Within N12, the (100) facet of In2GaAlTe4 [I-42m, No. 121] (16.6 Å thick film) (remark: doubtful: the cells may differ in a second way, such as a distortion that only some of them made, so their differences needn't come from the stated change) is found to have an IP of 4.78 eV. The (11-20) surface of MgBeZn2Te4 [P3m1] (6.4 Å film) was studied in DFT-HSE06, where its IP equals 6.05 eV. Within MGGAC, the (11-20) surface plane of InSbTe<sub>2</sub> [R3m] (8.6 Å film) is found to have an IP of 4.72 eV. Within DFT-HSE06, the (100) surface plane of B<sub>4</sub>InSb<sub>5</sub> [Imm2] (7.5 Å film) (remark: doubtful: this k-mesh is coarse for a metal) is found to have an IP of 5.19 eV. A (001) slab of Ca<sub>2</sub>CdO<sub>3</sub> (about 10 Å thick ({110} on the underlying cubic axes), with Sr for the outermost Ca) was studied in HSEsol, where its IP equals 3.39 eV. The (010) surface plane of Cd<sub>2</sub>O<sub>6</sub>WZn [P2<sub>1</sub>/c] (11.0 Å film) was studied in HSE12, where its IP equals 7.96 eV. The (110) surface plane of ordered AlP<sub>0.5</sub>Sb<sub>0.5</sub> [I-42d] (8.2 Å film) was studied in HSE12, where its IP equals 5.82 eV. Within rVV10, a 2D slab of S<sub>4</sub>Sb<sub>6</sub>Te<sub>5</sub> [C2/m] (1 layer) is found to have an IP of 5.60 eV. Within HISS, the (001) surface of Ba2In2O5 [C2/m] (5.9 Å film) is found to have an IP of 6.46 eV. A sheet of PdSeO3 [C2/m] (2 layers) was studied in optB86b-vdW, where its IP equals 5.11 eV. The (100) surface plane of Ag<sub>2</sub>Ca<sub>3</sub>F<sub>8</sub> [P2/m] (13.3 Å film) was studied in r2SCAN+D3(BJ)-ATM, where its IP equals 5.71 eV. The (11-20) surface of InZnVF6 [P312] (5.3 Å film) was studied in DFT-PBEsol, where its IP equals 4.31 eV. Within BEEF-vdW, the (010) surface of BaMgF4 [Cmc21] (7.3 Å film) is found to have an IP of 8.43 eV. The (110) surface plane of Cs<sub>2</sub>F<sub>6</sub>GaRb [Fm-3m] (6.5 Å film) was studied in DFT-PBEsol, where its IP equals 6.72 eV. Within HSE06+D3(BJ), a 2D slab of SSeW [Pnma] (2 layers) is found to have an IP of 5.49 eV. Within DFT-PBEsol, the (010) surface of Ba2MnB2O6 [C2/m] (8.0 Å film) (remark: not the ground state) is found to have an IP of 3.81 eV.